KPaSe2S in #123 by r²SCAN+rVV10 shifted to the HSE06 gap → refractive index at long wavelengths 2.76, electronic permittivity 7.64, refractive index at 589 nm 2.92, birefringence at long wavelengths 0.131, birefringence at 589 nm 0.033, onset of direct absorption at 1 per μm 1.66 eV
NaSnBrF2 in #11 by r²SCAN shifted to the HSE06 gap → refractive index at long wavelengths 1.86, electronic permittivity 3.46, refractive index at 589 nm 1.92, birefringence at long wavelengths 0.183, birefringence at 589 nm 0.219, Abbe number 19
VWF6 in #148 by r²SCAN+U shifted to the HSE06 gap → refractive index at long wavelengths 2.05, electronic permittivity 4.20, refractive index at 589 nm 0.61, birefringence at long wavelengths 0.104, birefringence at 589 nm 0.448, onset of direct absorption at 1 per μm 1.37 eV
C19H13CoNO5 in #15 by r²SCAN+rVV10 shifted to the HSE06 gap → refractive index at long wavelengths 1.85, electronic permittivity 3.42, refractive index at 589 nm 1.92, birefringence at long wavelengths 0.417, birefringence at 589 nm 0.504, Abbe number 15
KBiO2 in C2/c by r²SCAN shifted to the HSE06 gap → refractive index at long wavelengths 2.03, electronic permittivity 4.11, refractive index at 589 nm 2.11, birefringence at long wavelengths 0.168, birefringence at 589 nm 0.198, onset of direct absorption at 1 per μm 3.55 eV
AcTc2O8I in P-3m1 by r²SCAN shifted to the HSE06 gap → refractive index at long wavelengths 1.98, electronic permittivity 3.91, refractive index at 589 nm 2.18, birefringence at long wavelengths 0.051, birefringence at 589 nm 0.001, onset of direct absorption at 1 per μm 2.35 eV
γ-chlorpropamide (C10H13ClN2O3S) by r²SCAN+rVV10 shifted to the HSE06 gap → refractive index at long wavelengths 1.69, electronic permittivity 2.86, refractive index at 589 nm 1.72, birefringence at long wavelengths 0.151, birefringence at 589 nm 0.175, Abbe number 31
Na2HgSnCl6 in #146 by r²SCAN+rVV10 shifted to the HSE06 gap → refractive index at long wavelengths 1.97, electronic permittivity 3.89, refractive index at 589 nm 2.10, birefringence at long wavelengths 0.001, birefringence at 589 nm 0.008, Abbe number 6.6
Rb2CrSnCl6 in C2/m by r²SCAN+U+rVV10 shifted to the HSE06 gap → refractive index at long wavelengths 1.87, electronic permittivity 3.51, refractive index at 589 nm 1.96, birefringence at long wavelengths 0.031, birefringence at 589 nm 0.078, onset of direct absorption at 1 per μm 2.43 eV
Mg2CrV3S8 in #166 by r²SCAN shifted to the HSE06 gap → refractive index at long wavelengths 2.70, electronic permittivity 7.28, refractive index at 589 nm 3.13, birefringence at long wavelengths 0.231, birefringence at 589 nm 0.474, onset of direct absorption at 1 per μm 1.91 eV
Sn2SiSe4 in #11 by r²SCAN+rVV10 shifted to the HSE06 gap → refractive index at long wavelengths 3.12, electronic permittivity 9.75, refractive index at 589 nm 3.83, birefringence at long wavelengths 0.166, birefringence at 589 nm 0.595, onset of direct absorption at 1 per μm 1.98 eV
NaBa2Fe2N3 in C2/c by r²SCAN shifted to the HSE06 gap → refractive index at long wavelengths 2.86, electronic permittivity 8.16, refractive index at 589 nm 3.31, birefringence at long wavelengths 0.642, birefringence at 589 nm 1.119, onset of direct absorption at 1 per μm 1.59 eV
BaGa4Sb2O12 in #87 by r²SCAN shifted to the HSE06 gap → refractive index at long wavelengths 1.86, electronic permittivity 3.47, refractive index at 589 nm 1.89, birefringence at long wavelengths 0.038, birefringence at 589 nm 0.038, Abbe number 47
Pb2HgCl4 in C2/m by r²SCAN+rVV10 shifted to the HSE06 gap → refractive index at long wavelengths 2.13, electronic permittivity 4.54, refractive index at 589 nm 2.31, birefringence at long wavelengths 0.220, birefringence at 589 nm 0.448, onset of direct absorption at 1 per μm 2.34 eV
Ca4BiNTe in #63 by r²SCAN+rVV10 shifted to the HSE06 gap → refractive index at long wavelengths 2.73, electronic permittivity 7.44, refractive index at 589 nm 3.17, birefringence at long wavelengths 0.076, birefringence at 589 nm 0.180, onset of direct absorption at 1 per μm 1.74 eV
NaLiTi3O7 in #69 by r²SCAN shifted to the HSE06 gap → refractive index at long wavelengths 2.12, electronic permittivity 4.49, refractive index at 589 nm 2.19, birefringence at long wavelengths 0.030, birefringence at 589 nm 0.035, Abbe number 23
Zn(OH)2 in P212121 by r²SCAN shifted to the HSE06 gap → refractive index at long wavelengths 1.56, electronic permittivity 2.45, refractive index at 589 nm 1.58, birefringence at long wavelengths 0.002, birefringence at 589 nm 0.002, Abbe number 48 [experiment: refractive index = 1.572 (wülfingite, at 589 nm, least principal value)]
VP2O7 in C2/c by r²SCAN+U shifted to the HSE06 gap → refractive index at long wavelengths 1.70, electronic permittivity 2.91, refractive index at 589 nm 1.73, birefringence at long wavelengths 0.175, birefringence at 589 nm 0.188, Abbe number 50
C19H18O in C2 by r²SCAN+rVV10 shifted to the HSE06 gap → refractive index at long wavelengths 1.88, electronic permittivity 3.53, refractive index at 589 nm 1.98, birefringence at long wavelengths 0.196, birefringence at 589 nm 0.279, Abbe number 10
La2CoPtO6 in #148 by r²SCAN+U shifted to the HSE06 gap → refractive index at long wavelengths 2.35, electronic permittivity 5.53, refractive index at 589 nm 2.45, birefringence at long wavelengths 0.073, birefringence at 589 nm 0.077, Abbe number 17
Cs2HgAlBr5 in #107 by r²SCAN+rVV10 shifted to the HSE06 gap → refractive index at long wavelengths 1.92, electronic permittivity 3.68, refractive index at 589 nm 1.98, birefringence at long wavelengths 0.019, birefringence at 589 nm 0.019, Abbe number 20
CsFeF3 in #65 by r²SCAN+U shifted to the HSE06 gap → refractive index at long wavelengths 1.61, electronic permittivity 2.58, refractive index at 589 nm 1.62, birefringence at long wavelengths 0.013, birefringence at 589 nm 0.014, Abbe number 69
Rb2Pb2Ti2O7 in #164 by r²SCAN shifted to the HSE06 gap → refractive index at long wavelengths 1.92, electronic permittivity 3.68, refractive index at 589 nm 1.98, birefringence at long wavelengths 0.085, birefringence at 589 nm 0.101, Abbe number 22
BaSrZnO3 in #63 by r²SCAN shifted to the HSE06 gap → refractive index at long wavelengths 1.86, electronic permittivity 3.48, refractive index at 589 nm 1.91, birefringence at long wavelengths 0.059, birefringence at 589 nm 0.063, Abbe number 28